Calculations on lithium guanidinate (P21/c) (at 300 kelvin) with r2SCAN+rVV10 yield a lattice thermal diffusivity of 1.8 mm²/s and a heat capacity weighted anharmonic linewidth percent of frequency of 1.9. Calculations on PbLiP3O9 (P-1) (at 300 kelvin) with r2SCAN yield a lattice thermal diffusivity of 0.68 mm²/s and a heat capacity weighted anharmonic linewidth percent of frequency of 3.7.